DFT results

Crystal, Case, Functional, Remark, Result
glassy GeSe, "reaction Ge-Se + H2 → Ge-H + H-Se of one molecule with one Ge-Se bond, at one 2.38 Å bond picked as typical, with the attacked Ge bonded to 2 Se and 2 Ge, and the leaving Se to 2 Ge at an angle of 105° to the bond, with the molecule beside it, before it reacts", r²SCAN+rVV10, a learned potential made the glass, Bader charge of the attacked Ge 0.47 e; Bader charge of the leaving Se -0.56 e; Bader charge of the molecule's attacking H -0.03 e; Bader charge of the transferred H -0.04 e
glassy GeS2, "reaction Ge-S + HBr → Ge-Br + H-S of one molecule with one Ge-S bond, at one 2.27 Å bond picked as typical, with the attacked Ge bonded to 4 S, and the leaving S to 2 Ge at an angle of 82° to the bond, at the transition state", r²SCAN+rVV10, a learned potential made the glass, Bader charge of the attacked Ge 1.36 e; Bader charge of the leaving S -0.33 e; Bader charge of the molecule's Br -0.51 e; Bader charge of the transferred H 0.06 e
amorphous GeSe2, "reaction Ge-Se + HCl → Ge-Cl + H-Se of one molecule with one Ge-Se bond, at one 2.36 Å bond picked as typical, with the attacked Ge bonded to 4 Se, and the leaving Se to 2 Ge at an angle of 102° to the bond, at the transition state", r²SCAN+rVV10, a learned potential made the glass, Bader charge of the attacked Ge 1.01 e; Bader charge of the leaving Se -0.30 e; Bader charge of the molecule's Cl -0.58 e; Bader charge of the transferred H 0.18 e